crystal & space group & method & result \\
\hline
IrSb3S6 & P21/m & r²SCAN+rVV10 & volume 22.6 Å3/atom \\
CaAgIn & No. 44 & r²SCAN & shortest Ag–In distance 2.79 Å; shortest Ca–Ag distance 3.27 Å; shortest Ca–In distance 3.30 Å \\